At the DFT (PBE) level, the (100) tetragonal B2Te5 surface (#87) (16.0 Å film) shows an ionization energy of 4.98 eV. At the PBE+D3(BJ) level, a sheet of WMoTe4 (C2/m) (1 layer) shows an ionization energy of 4.74 eV.